Crystal  Space group  Case  Method  Average distance from Ta to its 12 nearest neighbors [Å]
orthorhombic Ga6NbTa  #65  (1,1) superlattice  GGA-PBE  2.843